Simulation summary

Crystal; System; Method; Remark; Shortest bond from adsorbate N to surface Hf [angstrom]; Largest Δr(Si–N) upon adsorption [angstrom]; Largest Δr(C–N) upon adsorption [angstrom]; Largest Δr(Si–C) upon adsorption [angstrom]
SiMe3(NMe2) adsorbed on fluorinated monoclinic HfO2(-111), with 18.3 F per nm²; non-dissociative adsorption, θ = 0.76 nm⁻²; r2SCAN+rVV10; "the surface is metastable, as it has a lower form; a bond of the surface opens"; 2.28; 0.113; 0.048; -0.021